Within DFT (r2SCAN), H diffusion along the fcc Ir Σ3[1-10](112) STGB (remark: this method missed its lab check) is found to have an energy of substitutional H above the most favourable H configuration there of 1.13 eV and a relative energy of interstitial H, referenced to the most stable H state there of 0.00 eV. Within DFT (r2SCAN), H diffusion along the bcc Mo Σ5[001](210) STGB (remark: this method missed its lab check) is found to have an energy of substitutional H above the most favourable H configuration there of 0.65 eV and a relative energy of interstitial H, referenced to the most stable H state there of 0.00 eV. H diffusion along the coincidence interface of W(001) with TiN(001) (surface cell ratio 8:9, misorientation 45°, ε1 = -0.2% and ε2 = -0.2% in TiN) was studied in RPBE (remark: the same calculation in r2SCAN missed its lab check; an idealized interface), where its energy of substitutional H above the most favourable H configuration there equals 0.00 eV and its relative energy of interstitial H, referenced to the most stable H state there equals 0.01 eV. Within DFT-PBEsol, H diffusion along the Σ11 [1-10] symmetric tilt boundary with a (113) boundary plane in fcc Ag (remark: the same calculation in r2SCAN missed its lab check) is found to have an energy of substitutional H above the most favourable H configuration there of 0.77 eV and a relative energy of interstitial H, referenced to the most stable H state there of 0.00 eV.